Simulation summary

Compound & System & Functional & Remark & Result \\
\hline
an isolated pair of neutral P and Cr atoms & lowest electronic state found, classical scattering by the repulsive part of the potential, by centre-of-mass energy & scalar-relativistic CCSD(T) & not checked against measurements; less sure, as one determinant describes the pair poorly & momentum transfer cross-section σ$_{mt}$ at a collision energy of 100 eV 3.05 Å²; momentum transfer cross-section σ$_{mt}$ at a collision energy of 300 eV 1.83 Å²; momentum transfer cross-section σ$_{mt}$ at a collision energy of 1000 eV 0.866 Å²; momentum transfer cross-section σ$_{mt}$ at a collision energy of 3000 eV 0.388 Å² \\
a-InGaZnO (In:Ga:Zn = 1:3:6) & O atom (bonded to 1 In, 1 Ga and 1 Zn; 2.43 Å from the defect) at interstitial H (charge -1; as a hydroxyl; nearest metals Zn at 2.5 Å, Ga at 2.5 Å, In at 2.6 Å, Zn at 2.6 Å and Zn at 2.9 Å) & r²SCAN & such values missed their lab check; a learned potential made the glass; metals trap two of the electrons, and in HSE06 such forms are almost never as stable as charge +1; includes a lasting rearrangement of the glass & nuclear quadrupole coupling constant C_Q of ¹⁷O 4.50 MHz; asymmetry η$_{Q}$ of the quadrupole coupling tensor 0.26 \\
gaseous NbI5 & name: niobium pentaiodide & B2GP-PLYP-D3(BJ)//ωB97X-D3(BJ) & not checked against measurements & adiabatic IE with rearrangement upon ionization 7.99 eV; adiabatic electron affinity (EA_a) 3.17 eV \\
added oxygen atom in amorphous W$_{4}$N & mean over sampled cells, zero-point vibrations neglected & PBEsol on rescaled r²SCAN geometries & not checked against measurements; the glass itself settled at a site, which makes this unsure; a most stable site has a host atom moved to another place, and a lower one may have been missed; for H in metallic glasses such barriers are mostly above the measured ones; a learned potential made the glass & E$_{a}$,diff 2.14 eV \\